| Compound | Symmetry | Case | Method | Remark | Result |
|---|---|---|---|---|---|
| perovskite SrIrO3 | Pnma | (101) surface | r²SCAN | - | specific surface energy 1.3 J/m² |
| Ba2Nd2Hg2H | I-4, #82 | - | r2SCAN+rVV10 | - | B_0 33 GPa |
| Ba2Cu2Te (10-11) | R-3m, #166 | - | GGA-PBEsol | - | specific surface energy 0.6 J/m² |
| chalcopyrite ZnSiAs2 | - | - | r²SCAN | no self-trapped carrier was found | hole self-trapping energy 0.00 eV |
| Ti8CdB14Sb | Pmn21, #31 | - | r²SCAN | - | density ρ 5.31 g/cm^3; energy relative to competing phases 28 meV atom⁻¹; cohesive energy E_c 6.32 eV atom⁻¹; density of states at the Fermi level 0.17 per eV per atom |
| Hg7SnAs4I6 (110) | P213, #198 | - | r2SCAN+rVV10 | perhaps lowered by a distortion | specific surface energy 0.4 J/m² |
| VZn2Ga | P4/mmm, #123 | - | r²SCAN | - | magnetization M 0.0 Bohr magnetons per atom |
| LiCuO2 (001) | P-4m2, #115 | - | r2SCAN+U+rVV10 | - | VBM depth below vacuum 6.6 eV |
| AgCdBeAlS4 | I-4, #82 | - | r2SCAN+rVV10 | - | B_0 77 GPa |
| LaZrN2 | R-3m | - | r2SCAN+rVV10 | - | weighted surface energy γ̄ (Wulff shape) 1.33 J/m²; relative area of the most exposed facet family in the Wulff construction 93 %; degree of flatness of the equilibrium particle shape 1; elongation of the equilibrium morphology 1.04; particle sphericity from the Wulff construction 0.83; nanoparticle formation energy (size 5 nm) -1.666 eV atom⁻¹ |
| Ti4SiN3 | P63/mmc, #194 | - | r²SCAN | - | magnetization M 0.0 Bohr magnetons per atom |
| ReRh | Pmma, #51 | - | r²SCAN | - | volume per atom 14 Å³ per atom |
| Cs2RbBi2Ta3O12 | Cm | - | r2SCAN+rVV10 | - | formation enthalpy -2.4 eV atom⁻¹ |
| Ca2Pt(OH)2S2 | C2/m, #12 | - | r²SCAN | - | B_0 50 GPa |
| MnGeTeO6 | P312, #149 | - | r2SCAN+U | - | volume per atom 11 Å³ per atom |
| PbLa6O4(PO4)4 | P-1, #2 | - | r²SCAN | - | volume per atom 14 Å³ per atom |